At the r²SCAN level, La4ScAg [P4/mmm] shows a La 5d orbital occupancy per atom of 2.4, a band center ε_5d − EF of occupied La states of -1.02 eV, a La 4f orbital occupancy per atom of 0.1, a band center ε_4f − EF of occupied La states of -0.71 eV, a Sc 3d orbital occupancy per atom of 1.6 and a band center ε_3d − EF of occupied Sc states of -0.74 eV.

According to r²SCAN shifted to the HSE06 gap, zinc arsenate [P21/c] has a long-wavelength refractive index of 1.79, a high-frequency relative permittivity of 3.20, an optical constant n at 589 nm of 1.81, a birefringence in the long-wavelength limit of 0.022, a birefringence Δn at 589 nm of 0.022 and an Abbe coefficient of 43.

According to r²SCAN, Mo4Mn3 [P6/mmm] has a largest local spin moment inside an integration sphere of 2.74 μB.

According to r²SCAN+rVV10, NaCaHoBr6 [P-31c] (remark: 4f levels left out) has a hull distance of 0.0 meV atom⁻¹ and a volumetric mass density of 4.13 g cm⁻³.

According to r²SCAN+U, Cs2KWF6 [R-3m] has a NN W–F separation of 2.07 Å, a NN K–F separation of 2.43 Å and a NN Cs–F separation of 3.17 Å.

According to r²SCAN, Ba2LuNpO6 [Fm-3m] has a modulus of the Np atomic spin moment with SO coupling of 1.68 μB.

At the r²SCAN level, CrMn2Fe5 [I4/mmm] shows a wavelength at the reflectance minimum of 450 nm and a reflectivity at the dip wavelength of 50 %.

According to r²SCAN+rVV10, C14H12CuN4O4 [C2/c] has a hull distance of 207 meV atom⁻¹, a cohesion energy of 5.13 eV per atom and a volumetric mass density of 1.77 g cm⁻³.